Computed values

NbW3S8 [P-6m2], -1.2% biaxial strain in the (0001) plane by GFN1-xTB (tight binding) (remark: doubtful: the average over energy may be far from the value at the Fermi level itself, and can even change the other way) -> density of states within about 0.4 eV of the Fermi energy 0.266 states/eV per atom